DFT results

| Compound | System | Functional | Remark | Bond distance of the new Zr-O bond in the product state [angstrom] |
|---|---|---|---|---|
| hydroxylated wurtzite ZnO(0001) with 5.6 bridging OH/nm² | reaction O-H* + ZrCl4 → O-ZrCl3* + HCl (first ligand exchange), 1.08 nm² supercell | r²SCAN+rVV10 | the polar slab has an unscreened field | 1.83 |
| monoclinic ZrO<sub>2</sub>(-111) with a bridging hydroxyl coverage of 4.5 OH/nm² | reaction O-H* + Zr(NEtMe)4 → O-Zr(NEtMe)3* + HNEtMe (first ligand exchange), 1.33 nm² supercell | r²SCAN+rVV10 | - | 2.34 |